Calculated properties

| formula | symmetry | method | remark | formation enthalpy [eV/atom] |
|---|---|---|---|---|
| HfWV2C4 | C2/m | LDA | doubtful: it includes the strain energy of another functional's geometry | -0.4 |
| Al5NAs2Bi2 | R3m | rVV10 | - | -0.1 |
| Ba2MgB2O6 | R-3m | vdW-DF-cx | - | -3.0 |
| Ni2GeSe4 | Fd-3m | LDA | - | -0.2 |